Calculated properties

1. one Li atom on free-standing monolayer 1H-MoS2 with two neighbouring S vacancies in the upper face: r2SCAN+rVV10 (remark: not checked against measurements) penetration barrier from above, relative to the landing site 4.61 eV, permeation barrier through the sheet from the lower side, relative to the adsorption site where the atom lands 4.58 eV
2. HF adsorbed on chlorinated α-Al2O3(0001), with 5.1 terminal Cl and 5.1 bridging OH per nm², coverage 0.73 per nm², intact: rev-vdW-DF2//r2SCAN+rVV10 (remark: not checked against measurements) binding energy to the surface (negative if bound) -0.44 eV
3. clean Cu(111) surface versus an a-SiO2 surface with 4.1 OH groups per nm², initial uptake of HfI4 after the inhibitor 3-hexyne (100 Pa; a full layer wherever it stays), precursor at 10 Pa: transition-state theory on optB88-vdW//r2SCAN+rVV10 (no better than guessing on published processes) (remark: r2SCAN+rVV10 missed its lab check on sticking probabilities; first steps on ideal surfaces, not a film's selectivity; one patch of a glass that a learned potential made; the reference surface relaxed to a lower form; the slab has a lower form; this approach missed its lab check on selectivity; uptake on Cu(111) is rough) log10 uptake rate on Cu(111) minus log10 uptake rate on SiO2 at 150 °C 0.0, log10 uptake rate on Cu(111) minus log10 uptake rate on SiO2 at 250 °C 0.0, log10 uptake rate on Cu(111) minus log10 uptake rate on SiO2 at 350 °C -0.8
4. interstitial B at the (211) twin boundary in θ-CuAl2, most stable interstitial site, one solute atom per 0.74 nm²: r2SCAN (remark: not checked against measurements) interstitial segregation energy with respect to bulk CuAl2 (negative if segregation is exothermic) -0.62 eV